Q: What does TASK on r²SCAN geometries give for InP:Sn (F-43m, N_Sn = 3.1×10²⁰ cm⁻³, 1.56% of In sites) (without spin-orbit coupling, r2SCAN+rVV10 cell size and shape kept as before doping, periodically spaced neutral dopants) (remark: not checked against measurements; its carriers are neither clearly free nor bound)?
A: The total magnetic moment per dopant is 0.24 μB, the magnetisation projected onto the Sn atom is 0.05 μB and the spin magnetic moment on the atoms coordinating Sn is 0.08 μB.

Q: What does HSE give for interstitial H in 4H-silicon carbide (total magnetic moment 0 μB for q = +1 and 1 μB for q = 0) (remark: one charge is never the lowest (negative U); one vibration describes it poorly; from an extrapolated curve; such values missed their lab check)?
A: The Huang–Rhys factor in charge state 0, starting from the geometry of charge state +1 is 18.